Calculated properties

Crystal & System & Method & Net spin moment of the cell [μB] & Largest spin moment on one atom [μB] \\
\hline
cobaltkieserite (H$_2$CoSO$_5$) & N-for-O substitution ($\mathrm{N_{O}}$) (next to 1 H and 1 S), dopant: N, 5% & vdW-DF-cx & 13 & 2.703 \\